DFT results

When Ti3HfCN3 [P4mm] is calculated with DFT (PBEsol), the elastic constant C33 is 564.0 GPa, the elastic constant C44 is 163.4 GPa, the Poisson's ratio (Hill average) is 0.217, the longitudinal speed of sound in a polycrystal is 8.262 km/s, the transverse speed of sound in a polycrystal is 4.965 km/s and the elastic Debye temperature is 756.6 K.
We ran r2SCAN meta-GGA on MoPt2 [I4/mmm] (on the lattice of TaPt2) and found that its mean distance to the nearest neighbour is 2.774 Å and its mean distance from the Mo site to its 10 nearest neighbours is 2.785 Å.
We ran DFT (PBEsol) on zinc-blende magnesium selenide (-2.4% (111) biaxial strain) and found that its energy relative to the unstrained cell is 8.039 meV/atom and its mean in-plane stress, positive in tension is -2.073 GPa.
We ran EAM (force field) on L10 AuCu (ε = +2% along [100], all other strain components zero) and found that its lowest optical phonon at the zone centre (negative if imaginary) is 140.0 cm⁻¹.
We ran DFT (PBEsol) on SnGe [P3m1] (+0.75% biaxial strain in the (11-20) plane) and found that its energy relative to the unstrained cell is 1.037 meV/atom and its mean in-plane stress, positive in tension is 0.812 GPa.
We ran r2SCAN meta-GGA on Hf<sub>3</sub>NbCN<sub>3</sub> [P4/mmm, No. 123] and found that its resistivity at 300 K is 25.3 μΩ cm.
We ran DFT (PBEsol) on Cu<sub>2</sub>NiSiS<sub>4</sub> [I-42m, No. 121] (remark: not the ground state) and found that its energy of formation is -0.46 eV per atom.
We ran vdW-DF3-opt1 on PtCu<sub>2</sub>Al [F-43m, No. 216] (remark: without LO-TO splitting) and found that its top optical phonon is 283 cm⁻¹.
We ran DFT (PBEsol) on ScPt5Al2 [I4/mmm] and found that its elastic constant C33 is 292.4 GPa, its elastic constant C44 is 112.0 GPa, its Poisson's ratio (Hill average) is 0.312, its longitudinal speed of sound in a polycrystal is 4.740 km/s, its transverse speed of sound in a polycrystal is 2.478 km/s and its elastic Debye temperature is 335.8 K.
We ran GW (G0W0 from PBE) on germanium disulphide [I-42d, No. 122] (pressure: 6 GPa) and found that its computed band gap is 3.05 eV. Experiment gives GeS2 (phase not stated) at ambient pressure a band gap of 3.4 eV.
We ran rVV10 on C6N6O3 [P63/m] (at 2 GPa) and found that its volume is 11.6 Å³ per atom.
When alpha-titanium nitride bromide [Pmmn, No. 59] is calculated with HSE06+D3(BJ), the computed smallest direct gap is 1.602 eV.
When Ba<sub>3</sub>SiSeS<sub>3</sub>O [R3m, No. 160] is calculated with MACE-MPA-0 (machine-learned potential), the shear modulus (Hill average) is 17.12 GPa, the Young's modulus (Hill average) is 44.90 GPa, the elastic constant C11 is 74.31 GPa, the elastic constant C12 is 35.28 GPa, the elastic constant C13 is 25.10 GPa and the elastic constant C33 is 49.04 GPa.
When SnAgSb [P4/nmm] is calculated with r2SCAN meta-GGA, the energy of formation is 0.14 eV per atom.
We ran DFT (PBEsol) on CaC2-II [C2/c] and found that its shear modulus (Hill average) is 17.92 GPa, its Young's modulus (Hill average) is 48.46 GPa, its Poisson's ratio (Hill average) is 0.352, its longitudinal speed of sound in a polycrystal is 5.879 km/s and its transverse speed of sound in a polycrystal is 2.807 km/s.
We ran MACE-MPA-0+D3(BJ) (machine-learned potential) on ScInAl<sub>2</sub>N<sub>4</sub> [P2/m, No. 10] and found that its lowest optical phonon at the zone centre (negative if imaginary) is 137.9 cm⁻¹.
When BiAuF6 [Fm-3m] is calculated with WC (remark: doubtful: it includes the strain energy of another functional's geometry), the energy of formation is -1.56 eV per atom.
We ran r2SCAN meta-GGA on ordered Mg<sub>0.25</sub>Zn<sub>0.75</sub>Te [Amm2, No. 38] and found that its volume is 29.9 Å³ per atom.
We ran r2SCAN meta-GGA on La<sub>2</sub>YO<sub>3</sub> [P-3m1, No. 164] and found that its volume is 16.0 Å³ per atom.
We ran r2SCAN+SOC on W<sub>3</sub>Mo<sub>3</sub>Al<sub>2</sub>C<sub>4</sub> [P-3m1, No. 164] and found that its density of states within about 0.4 eV of the Fermi level is 0.660 states/eV per atom.
When FrTl<sub>2</sub>NbS<sub>4</sub> [I-42m, No. 121] is calculated with r2SCAN+D3(BJ)-ATM, the computed smallest direct gap is 2.854 eV.
When Ta<sub>3</sub>Cr [P4/mmm, No. 123] is calculated with r2SCAN meta-GGA (remark: doubtful: a missing or small moment may come from starting with too little spin, or none), the mean linear thermal expansion coefficient at 300 K is 7.280 10⁻⁶/K and the mean Grüneisen parameter at 300 K is 1.841.
When Ti<sub>5</sub>Ni<sub>3</sub> [P4/mmm, No. 123] is calculated with vdW-DF3-opt2, the density of states within about 0.2 eV of the Fermi level is 1.094 states/eV per atom.
We ran HSE06+D3(BJ) on HfSn<sub>3</sub>SSe<sub>7</sub> [P3m1, No. 156] (-1.2% (0001) biaxial strain) and found that its computed band gap is 0.93 eV.